Simulation summary

formula; space group; system; functional; remark; result
otherwise H-terminated Si(110); -; "band of the Si-P stretch of PH2 bonded to Si (mixed with the motion of the slab's own bonds; one mode per cell) at the reacting site after the step PH3(g) → PH2* + H* (at two bonded surface atoms (bare Si and bare Si)), 1.3 nm² supercell"; rev-vdW-DF2; the product may have lower forms; harmonic wavenumber 437 cm^-1
low-density amorphous InGaZnO₄ (5.53 g/cm³); -; "O atom (bonded to 2 In and 1 Ga; 3.59 Å from the defect) at an O vacancy holding two H (charge 0; as two H on metals; the missing O was bonded to 1 In, 1 Ga and 1 Zn; nearest metals Zn at 2.6 Å, In at 2.6 Å, Ga at 2.7 Å, Zn at 2.9 Å and Zn at 3.2 Å)"; HSE06 on r2SCAN geometries; "such values missed their lab check; a learned potential made the glass"; ¹⁷O quadrupole coupling constant (C_Q) 5.49 MHz
[Co(NO₃)(H₂O)₅]²⁺ in aqueous solution; -; "octahedral, singlet, ligand bound by 1 O; ligand, in any protonation state: nitrate"; B3LYP-D4/C-PCM with no outer waters; -; "d(O–H) of the most positively charged hydrogen 0.976 Å; E_ZPE 387.7 kJ/mol; number of atoms coordinated to Co 6"
clean (0001)-oriented α-Al₂O₃ surface; -; "surface O atom (bonded to 2 Al, and to Nb of the adsorbate; 0.3 Å above the adsorbate-free surface's top heavy atom) beside reacted NbCl5 (split into Cl4Nb (on Al and O) and Cl (on Al)), surface concentration Γ = 0.73 nm⁻²"; PBEsol ΔSCF on r2SCAN+rVV10 geometries; "its lab check passed, but had no case like this; other products may be lower"; "O 1s core-electron binding energy (CEBE) from the adsorbate-free substrate's vacuum level on a scale anchored to one measured line 536.45 eV; O 1s binding energy shift relative to the substrate peak 0.99 eV"
AlH₂Cl* → AlHCl* + H* on Al/Ni-terminated NiAl(110); -; -; harmonic transition-state theory on optB88-vdW//rev-vdW-DF2; the same calculation in rev-vdW-DF2 missed its lab check on barriers; "log10(k_rev/s⁻¹) at 300 °C, per site at unit coverages 11.2; reactive sticking coefficient at 300 °C (log10) 0.0"
tetragonal (P42/nmc) ZrO2 with Mo on 6.25% of the cation sites and compensating vacancies on 3.12% of the cation sites; -; stress-free, one quasi-random Zr29Mo2O64 cell; r2SCAN+rVV10; "not checked against measurements; the tetragonal cell is distorted, and is tetragonal only on average"; average ion-clamped dielectric constant ε_∞ 5.15
gaseous SF3Cl; -; name: chlorotrifluorosulfur; ωB97M-V//ωB97X-D3(BJ); -; "Cl 3p character of the added electron's orbital in the geometry-optimised anion 44 %; S 3p character of the added electron's orbital in the geometry-optimised anion 28 %; F 2p character of the added electron's orbital in the geometry-optimised anion 19 %; S 3s character of the added electron's orbital in the geometry-optimised anion 7 %; root-mean-square radius of the excess electron's orbital at the optimized anion geometry 1.8 Å"
molecular O₂ at an interstitial site in a-In-Ga-O (In:Ga atomic ratio 1:5); -; charge -1, as a superoxide ion, with O bonded to Ga at 2.02 Å, and O bonded to Ga at 2.26 Å; r2SCAN meta-GGA; a learned potential made the glass; "interatomic distance in the O–O bond 1.320 Å; ω_max of the defect (harmonic, host fixed) 1192 cm^-1; mean q_Bader of that O -0.41 e"
hydroxylated α-cristobalite SiO₂(101) (4.9 single silanols/nm²); -; reaction O-H* + MoOCl4 → O-MoCl4(OH)*, 1.63 nm² surface unit cell; optB88-vdW//r2SCAN+rVV10; "r2SCAN+rVV10 missed its lab check on barriers; a higher saddle may lie on the way"; "activation energy E_a referenced to the adsorbed state 0.63 eV; apparent barrier (transition state vs. separated reactants) -0.35 eV"
hydrogenated amorphous silicon nitride (SiN:H) with 20% H (modelled as Si44N62H26); -; reaction Si-N + CH3OH → Si-OCH3 + H-N of one molecule with one Si-N bond, at one 1.79 Å bond picked for a low transition state, with the attacked Si bonded to 1 H and 3 N, and the leaving N to 1 H and 2 Si at angles of 119° and 126° to the bond, with the molecule beside it, before it reacts; r2SCAN+rVV10; the glass is a bond-switching model; "internuclear distance r between the attacked silicon and the leaving nitrogen 1.80 Å; Si–O distance (attacked atom to the molecule's O) 3.60 Å; d(O_molecule–H_transferred) 0.98 Å; distance of the transferred hydrogen atom from the leaving nitrogen atom 2.53 Å"
bare AlN(101̄0) surface; -; "Si atom (in ClH2Si; bonded to 2 H and Cl, and to N of the surface) of reacted SiH2Cl2 (split into ClH2Si (on Al and N) and Cl (on Al)), surface concentration Γ = 1.08 nm⁻²"; r2SCAN on r2SCAN+rVV10 geometries; other products may be lower; "ground-state Bader charge of Si 2.72 e; net Bader charge of the core-ionized silicon atom, core-hole charge included 2.07 e; Bader electrons gained by the adsorbate upon core-hole creation (overestimates the charge transfer) 0.43"
Mo(110) (clean surface); -; "Cl atom (bonded to 3 Mo of the surface; one of 4 alike) of reacted Si2Cl6 (split into 2 × ClSi (on Mo) and 4 × Cl (on Mo)), surface concentration Γ = 0.89 nm⁻²"; r2SCAN ΔSCF on r2SCAN+rVV10 geometries; "its lab check passed, but had no case like this; other products may be lower"; Fermi-referenced Cl 2p3/2 XPS binding energy calibrated to a single measured peak 199.24 eV
surface reaction Al(CH₃)(ads) + H(ads) → Al(ads) + CH₄(ads) on Rh(111); -; -; harmonic transition-state theory on RPBE//rev-vdW-DF2; -; "log10(k_f/s⁻¹) at 200 °C, per site at unit coverages -5.6; log10(k_f/s⁻¹) at 300 °C, per site at unit coverages -2.4; log10(k_f/s⁻¹) at 400 °C, per site at unit coverages -0.2; log10(k_rev/s⁻¹) at 300 °C, per site at unit coverages 2.3"
tetragonal lead titanium oxide; P4mm, No. 99; Cr substituting for Pb, under the most favourable growth conditions for the dopant, Δμ_Cr = -2.1 eV and Δμ_Pb = 0 eV relative to the elemental phases; r2SCAN with HSE06 band edges; not checked against measurements; "formation energy in the +4 charge state with the Fermi level at the valence band maximum -1.22 eV; formation energy in the +3 charge state with the Fermi level at the valence band maximum -1.79 eV; formation energy in the +2 charge state with the Fermi level at the valence band maximum -0.33 eV; formation energy in the +1 charge state with the Fermi level at the valence band maximum 0.19 eV; formation energy in the 0 charge state with the Fermi level at the valence band maximum 1.74 eV; formation energy with the Fermi level at midgap 1.72 eV"
hydroxylated monoclinic HfO2(-111), with 2.3 terminal OH and 2.3 bridging OH per nm²; -; "surface O atom (bonded to Hf, and to Si of the adsorbate; accepting an H bond from O; level with the adsorbate-free surface's top heavy atom) beside the adsorbed product of the step O-H* + Si(nPr)Cl3 → O-Si(nPr)Cl2* + HCl, coverage 0.76 per nm²"; r2SCAN+rVV10; the product may have lower forms; "oxygen–hafnium bond length 2.05 Å; surface–adsorbate O–Si bond length 1.64 Å; acceptor···H separation in the H bond accepted from O–H 1.87 Å"
bare Ge(100), with buckled dimers (p(2×2)); -; reaction SiH2Cl2 → SiH2Cl* + Cl*, 1.28 nm² cell, gas at 10 Pa; transition-state theory on r2SCAN+rVV10; "this method missed its lab check on sticking probabilities; a by-product's leaving isn't counted; a lower path may exist; the product can fall back, so it assumes a further step that takes 1 s"; "base-10 logarithm of the per-site net rate in s⁻¹ at 150 °C, assuming no competing reactions 1.6; base-10 logarithm of the per-site net rate in s⁻¹ at 250 °C, assuming no competing reactions 0.8; base-10 logarithm of the per-site net rate in s⁻¹ at 350 °C, assuming no competing reactions -1.1; base-10 logarithm of the per-site net rate in s⁻¹ at 450 °C, assuming no competing reactions -2.5"
the reaction CH2NC(CH3)NC* + O* → CHNC(CH3)NC* + OH* on Ru(10-15); -; -; harmonic transition-state theory on optB88-vdW//rev-vdW-DF2; the same calculation in rev-vdW-DF2 missed its lab check on barriers; "log10(k_f/s⁻¹) at 200 °C, per site at unit coverages -5.0; log10(k_f/s⁻¹) at 300 °C, per site at unit coverages -1.8; log10(k_f/s⁻¹) at 400 °C, per site at unit coverages 0.4; log10(k_rev/s⁻¹) at 300 °C, per site at unit coverages 0.8"
crystalline Ga(C₄H₁₀O)Cl₃ (C₄H₁₀O SMILES: CCOCC); -; hypothetical molecular crystal built by substitution into the Al analogue's structure, P21/c, 4 f.u. per primitive cell; rev-vdW-DF2; "this method missed its lab check on differences between like compounds; melting and decomposition are ignored; this method overstates metal-organics' vapor pressures, on average over tenfold; this functional's sublimation energies depend on the pseudopotentials"; "vapour pressure at 25 °C expressed as log₁₀(p/Pa) 0.2; vapour pressure at 75 °C expressed as log₁₀(p/Pa) 2.4; vapour pressure at 125 °C expressed as log₁₀(p/Pa) 4.0; temperature at which the vapour pressure of the solid reaches 1 Torr 341 K"
bixbyite indium sesquioxide; Ia3̄, No. 206; native O interstitial, charge +1, spin 1/2, about C1 symmetry, nucleus: In with 6 O at 2.08 to 2.21 Å, 3.15 Å from the atom with the most spin; PBEsol on HSE06 geometries; -; "¹¹⁵In nuclear quadrupole coupling constant 156 MHz; net unpaired spin inside the atomic Voronoi polyhedron -0.001 electrons"
antipolar o-HfO₂ (Pbca) with 3.12% of cation sites occupied by Gd and 3.12% by Ta; -; fully relaxed Hf₃₀GdTaO₆₄ supercell, one special quasi-random structure; r2SCAN+rVV10; -; "effective coordination number (ECN) of O 3.4; average bond distance of O to its bonded neighbors 2.131 Å"
rhombohedral yttrium oxide fluoride; R3̄m, No. 166; Si interstitial; r2SCAN meta-GGA; the guest may have taken a host atom's site; silicon Bader net charge at a total defect charge of +4 3.30 e
unsupported 5-cation-layer ZrO₂ (101) slab cleaved from the tetragonal P42/nmc phase; -; indexed in a 3.6 × 3.6 × 5.2 Å basis, double-sided HCl adsorption, 1 per side per 45 Å² cell; r2SCAN+rVV10; not checked against measurements; "distance between cation planes 1 and 2, counting inward from the surface (average of top and bottom faces) 2.954 Å; distance between cation planes 2 and 3, counting inward from the surface (average of top and bottom faces) 2.960 Å"
one Br atom on free-standing monolayer h-BN with a four-atom hole (one N and its three neighbours) whose 6 rim atoms are replaced by O; -; at the landing position; RPBE-D3(0) on r2SCAN+rVV10 geometries; -; net spin moment 1 μB
gas-phase reaction InH2(NHtBu) → InH2(NH2) + Me2C=CH2; -; -; PBE0-D3(BJ); not checked against measurements; "ΔH^‡(298 K), single step 267.6 kJ/mol; S_TS − S_reactants at 298 K and 1 bar, single step 10 J/(mol K)"